DFT results

Q: What does HSE06 give for SnSbSe2 in P21/m (-1.5% biaxial strain in the (001) plane, other dimensions held)?
A: The calculated electronic band gap is 0.0 eV.

Q: What does HSE06+D3(BJ) give for 6R-tantalum diselenide in R3m ((0001)-plane biaxial strain: -1%)?
A: The calculated electronic band gap is 0.0 eV.
Experiment gives unstrained TaSe2 (phase not stated) a band gap of 0 eV (a metal, no gap).

Q: What does PET-OMAD-S+D3(BJ) (machine-learned potential) give for Ga2SeTe2 in Imm2 (remark: without LO-TO splitting)?
A: The highest phonon wavenumber at q = 0 (without LO–TO splitting) is 266 cm-1.

Task: estimate the HSE06+D3(BJ) result for C8H6N2O2Se4 in P-1 (under 1.5 GPa).
Answer: calculated electronic band gap 1.1 eV

Q: What does PBEsol give for Rh2Ga2Sn in P-3m1?
A: The calculated electronic band gap is 0.0 eV.

Task: estimate the PBEsol+DMFT result for Ba2LaRuO6 in R-3 (uniaxial strain ε = +2% along [0001]).
Answer: max. long-lived d moment (PM state) 2.395 Bohr magnetons and largest instantaneous d-shell magnetic moment 2.707 Bohr magnetons

Task: estimate the PBEsol result for HfTiO4 in P-421m (+1% biaxial strain in the (001) plane, other dimensions held) (remark: without LO-TO splitting).
Answer: highest phonon wavenumber at q = 0 (without LO–TO splitting) 775 cm-1

Task: estimate the r2SCAN+D3(BJ) result for C10H10Cl2CdN6O2 in P-1 (at 3 GPa).
Answer: maximum first-shell Cd–neighbour separation r_max 2.577 angstrom and ΔV/V0 -10.59 %

Task: estimate the HSE06 result for ZnO in R3m (on the lattice of MgO).
Answer: calculated minimum direct band gap 2.481 eV
As measured, unstrained ZnO (wurtzite, P63mc) has a band gap of 3.37 eV.

Task: estimate the r2SCAN result for Y4SSe5 in C2/m.
Answer: ρ 4.593 g/cm3, average nearest-neighbour interatomic distance 2.784 angstrom, lattice parameter a 17.77 angstrom, b-axis lattice constant 4.071 angstrom, unit-cell parameter c 8.143 angstrom and conventional-cell β 106.1 deg

Q: What does HSE06 give for hexagonal lanthana (shear strain of +3% between the [1-100] and [0001] directions)?
A: The calculated minimum direct band gap is 5.401 eV, the strain-induced change in total energy is 2.950 meV per atom and the shear stress is 1.919 GPa.
Experiment gives La2O3 (C-form, Ia-3) an optical gap of 5.6 eV (film, onset of strong absorption, UV absorption edge).

Task: estimate the HSEsol result for CoAsS (cobalt sulfarsenide) in Pmn21 (initial space group: Pmn21).
Answer: calculated minimum direct band gap 1.714 eV